Calculated properties

gaseous BN (name: boron mononitride) was studied in G0W0@ωB97X-D3(BJ)//ωB97X-D3(BJ) (remark: not checked against measurements), where its ionisation energy of occupied level 7, counted from the highest, degenerate levels grouped equals 25.0 eV and its ionisation energy of occupied level 8, counted from the highest, degenerate levels grouped equals 26.8 eV.